DFT results

Formula  Space group  Case  Method  Result
copper scandium sulfide (Cu3ScS4)  #65  -  PBEsol  lowest Γ-point phonon frequency excluding acoustic modes (imaginary reported as negative) -107.5 cm^-1
rubidium indium molybdate  #164  -  SevenNet-0 (machine-learned potential)  lowest Γ-point phonon frequency excluding acoustic modes (imaginary reported as negative) -44.61 cm^-1
PtPd2  Cmcm  -  PET-OMat-S (machine-learned potential)  lowest Γ-point phonon frequency excluding acoustic modes (imaginary reported as negative) 101.1 cm^-1
RbAlC2O6  #148  -  HSE06  lowest Γ-point phonon frequency excluding acoustic modes (imaginary reported as negative) 86.09 cm^-1
intermetallic Ti2Bi  #139  biaxial ε_∥ = +3%, (100) plane  HSE06  lowest Γ-point phonon frequency excluding acoustic modes (imaginary reported as negative) 65.32 cm^-1
ZnIn4As4S  R3m  -  r2SCAN  lowest Γ-point phonon frequency excluding acoustic modes (imaginary reported as negative) 32.19 cm^-1
rhombohedral La2MnNiO6  R-3  -  r2SCAN  lowest Γ-point phonon frequency excluding acoustic modes (imaginary reported as negative) 52.83 cm^-1
yttrium tantalum arsenide (YTaAs)  #139  biaxial ε_∥ = +2.25%, (001) plane  HSE06  lowest Γ-point phonon frequency excluding acoustic modes (imaginary reported as negative) 119.0 cm^-1
1T-tantalum disulfide  -  biaxial ε_∥ = -1.2%, (0001) plane  rVV10  lowest Γ-point phonon frequency excluding acoustic modes (imaginary reported as negative) 211.4 cm^-1
Sb2S2Se  R-3m  -  LDA  lowest Γ-point phonon frequency excluding acoustic modes (imaginary reported as negative) 59.83 cm^-1
ordered BaGaTa0.5Nb0.5O5  #2  (001) in-plane biaxial strain of +2.4%, no out-of-plane cell relaxation  r2SCAN  lowest Γ-point phonon frequency excluding acoustic modes (imaginary reported as negative) 63.74 cm^-1; mean clamped-ion dielectric constant 4.172; direction-averaged n(0) 2.043
Ta2WC2Si  #107  -  MACE-MPA-0 (machine-learned potential)  lowest Γ-point phonon frequency excluding acoustic modes (imaginary reported as negative) 66.00 cm^-1